{"compound": "Sc3C4", "space_group": "P4/mmm", "method": "the learned potential PET-MAD, at its own relaxed structure and not DFT's", "volume in a learned potential, at its own relaxed structure [Å³ per atom]": 12.13, "formation energy in a learned potential, at its own relaxed structures [eV per atom]": -0.578, "energy above rivals in a learned potential, at its own relaxed structures [meV per atom]": -26}
{"compound": "MgPtP", "space_group": "R-3m", "method": "the learned potential PET-MAD, at its own relaxed structure and not DFT's", "volume in a learned potential, at its own relaxed structure [Å³ per atom]": 18.61, "formation energy in a learned potential, at its own relaxed structures [eV per atom]": -0.570, "energy above rivals in a learned potential, at its own relaxed structures [meV per atom]": 284}